| Crystal | System | Method | Remark | Result |
|---|---|---|---|---|
| Be in place of Ga at the 180° domain wall on (10-10) in wurtzite GaN | the zigzag inversion boundary IDB*, charge -1, one defect per 99 Å² of wall | r2SCAN+rVV10 | not checked against measurements; uncorrected for its images' field, which can attract the wall | binding energy of the defect to the domain wall, positive for attraction 0.146 eV; absolute energy difference between the two domains 0.000 eV |
| Mg in place of Al at the 180° domain wall on (21-30) in wurtzite AlN | an IDB* with a kink every 2½ cells, whose step moves those kinks, charge -1, one defect per 123 Å² of wall | PBEsol on r2SCAN+rVV10 geometries | not checked against measurements; uncorrected for its images' field, which can attract the wall | binding energy of the defect to the domain wall, positive for attraction 0.075 eV; absolute energy difference between the two domains 0.000 eV |
| polar orthorhombic Pca2₁ Hf₀.₅Zr₀.₅O₂ with Al on an Hf site paired with a vacant O site at the 180° domain wall on (100) | tetragonal distortion pattern retained, polar layers in registry, alternating cation planes along [001], q = +1, defect pair at fractional coordinates (0, 0, 0) and (0.25, -0.25, -0.25) of the nonpolar parent, 3-coordinate O site, 51 Å² of wall per pair | HSE06 on r2SCAN+rVV10 geometries | not checked against measurements; the wall slides freely from some places; the fixed cell favours places midway through a step; the wall is held partway through a step, so it depends on the defects' spacing; uncorrected for its images' field, which can attract the wall | binding energy of the defect to the domain wall, positive for attraction 0.326 eV |
| Y in place of Hf paired with a vacancy of O at the 180° domain wall on (100) in polar orthorhombic (Pca21) HfO2 | with the tetragonal pattern reversed and the polar layers in register, charge +1, defect at (0, 0, 0) and (0.25, -0.25, 0.25) of the non-polar parent's cell, 3-fold O site, one defect per 51 Å² of wall | r2SCAN on r2SCAN+rVV10 geometries | not checked against measurements; the defect changes its form as the wall passes; a layer can be half reversed, so the wall's places are only nominal; the wall slides freely from some places; the wall is held partway through a step, so it depends on the defects' spacing; uncorrected for its images' field, which can attract the wall | binding energy of the defect to the domain wall, positive for attraction 1.412 eV |
| Zr dopant on the Hf site at the 180° (010) domain wall in orthorhombic Pca2_1 HfO₂ | with the tetragonal pattern kept and the polar layers in register, at +1% biaxial strain across the polar axis, charge 0, defect at (0, 0, 0) of the non-polar parent's cell, one defect per 53 Å² of wall | HSE06 on r2SCAN+rVV10 geometries | not checked against measurements | binding energy of the defect to the domain wall, positive for attraction 0.018 eV; absolute energy difference between the two domains 0.001 eV |
| Sc in place of Ga paired with a vacancy of N at the 180° domain wall on (21-30) in wurtzite GaN | an IDB* with a kink every 2½ cells, whose step moves those kinks, charge +1, defect at (0.333, 0.667, 0) and (0.333, 0.667, -0.5) of the non-polar parent's cell, one defect per 87 Å² of wall | LDA on r2SCAN+rVV10 geometries | not checked against measurements; uncorrected for its images' field, which can attract the wall | binding energy of the defect to the domain wall, positive for attraction 0.432 eV; absolute energy difference between the two domains 0.056 eV |
| polar orthorhombic Pca2₁ Hf₀.₅Zr₀.₅O₂ with La on an Hf site paired with a vacant O site at the 180° domain wall on (100) | tetragonal distortion pattern retained, polar layers in registry, alternating cation planes along [001], q = +1, defect pair at fractional coordinates (0, 0, 0) and (0.25, -0.25, -0.25) of the nonpolar parent, 3-coordinate O site, 51 Å² of wall per pair | LDA on r2SCAN+rVV10 geometries | not checked against measurements; the wall slides freely from some places; the fixed cell favours places midway through a step; the wall is held partway through a step, so it depends on the defects' spacing; uncorrected for its images' field, which can attract the wall | binding energy of the defect to the domain wall, positive for attraction 0.370 eV |
| Y in place of Al at the 180° domain wall on (10-10) in wurtzite AlN | the zigzag inversion boundary IDB*, at -2% biaxial strain across the polar axis, charge 0, one defect per 92 Å² of wall | r2SCAN on r2SCAN+rVV10 geometries | not checked against measurements | binding energy of the defect to the domain wall, positive for attraction 0.050 eV; absolute energy difference between the two domains 0.000 eV |